Simulation summary

Crystal; Space group; System; Theory; Result
L12 LaSn3; Pm-3m; -; HISS; average electron speed at the Fermi level 7.109 10⁵ m/s
monoclinic HfZrO₄ (HZO); No. 7; -; PBEsol; "wavenumber of the lowest-lying optical phonon at the Brillouin zone centre (negative if imaginary) 125.8 1/cm; mean electronic dielectric constant ε_∞ 5.330; long-wavelength refractive index n_∞ averaged over polarisation directions 2.309"
CsNa2Bi; Pmmn; -0.5% uniaxial strain along [010]; PBEsol; calculated band gap E_g 0.0 eV
cubic In1 N4 Sc3; No. 221; under uniaxial strain of -3% in the [111] direction, other dimensions fixed; HSE06; calculated lowest direct band-gap energy E_dir 1.595 eV